Calculated properties

| Compound | Symmetry | System | Method | Remark | Result |
|---|---|---|---|---|---|
| beta-Nb3Br8 | - | nanosheet, number of layers: 2 | HSE06@PBE | - | ionization potential (IP) 4.31 eV |
| monoclinic SiGeO4(1 0 0) surface | P21 | 13.0 Å slab | GGA-PBE | - | electron affinity (EA) 5.15 eV |
| Li2FCl | P3m1 | (11-20) surface, 10.7 Å film | r²SCAN | - | surface energy σ -0.01 J/m^2 |
| tetragonal Al4CuRu | I422 | neutral v_{Cu} defect, 24-atom supercell, elemental reference states | GGA-PBE | doubtful: it includes the strain energy of another functional's geometry | formation energy E_f 0.94 eV |
| trigonal Au2Ga3Ba | P-3m1 | - | r²SCAN | doubtful: the cell and its end members may not have kept one structure | BaGa5–BaAu5 mixing energy (P6/mmm endmembers as reference) -127.4 meV atom⁻¹ |
| tetragonal PtBaSi3 | I4mm | Sr_{Ba} defect, substituted fraction x = 1/5 | PET-MAD-S 1.6 (machine-learned potential) | - | substitution energy -0.15 eV |
| InGa3Al2As6 | Cm | - | SevenNet-0 (machine-learned potential) | - | ΔE_f -0.37 eV atom⁻¹ |
| tetragonal NbHfZr2O8 | I-42m | - | AM05 | doubtful | electronic density of states near the Fermi level (within about 0.4 eV) 0.338 states/eV per atom |
| monoclinic B12P6As3BiSb2 | Pm | - | r²SCAN | - | hole effective mass m_h* harmonically averaged over directions 0.257 m_0; B4P2AsSb–B4P2AsBi mixing energy (Pmm2 endmembers as reference) 0.665 meV atom⁻¹ |
| cubic Si4GeC3 | P-43m | - | PET-MAD-S 1.6 (machine-learned potential) | - | max. Γ phonon freq. (computed cell) 704.4 cm-1; SiGe–SiC mixing energy (F-43m endmembers as reference) 417.4 meV atom⁻¹ |
| RuGe | Pm-3m | - | MS2 | - | computed highest occupied to lowest unoccupied eigenvalue gap 0.000 eV |
| α-Ga2O3(0001) surface | R-3c | 9.1 Å slab | GGA-PBE | - | average nearest-neighbor distance 1.899 Å; film thickness measured between the outermost atomic centers 6.964 Å; min. internuclear distance 1.798 Å |
| trigonal Al3Ga3As3SbP2 | P31m | - | MACE-MPA-0+D3(BJ) (machine-learned potential) | - | Hill-averaged shear modulus G_H 35.59 GPa; E_VRH 93.23 GPa; max. Γ phonon freq. (computed cell) 389.9 cm-1; GaAlAsSb–GaAlAsP mixing energy (P3m1 endmembers as reference) -10.53 meV atom⁻¹; Voigt-Reuss-Hill Poisson ratio ν_VRH 0.309; estimated Vickers hardness (empirical correlation) 5.375 GPa |
| HfZr4C2N3 | Cm | - | GGA-PBEsol | - | lattice constant a 5.632 Å; lattice parameter b 3.248 Å; lattice parameter c 13.36 Å |
| Na4ZrCO6 | C2 | - | PBE0@PBE | - | computed minimum direct energy gap 5.927 eV |
| L10 CuAu(1 1 0) surface | P4/mmm | 12.0 Å slab | r²SCAN | doubtful: it includes the strain energy of another functional's geometry | surface energy σ 1.29 J/m^2 |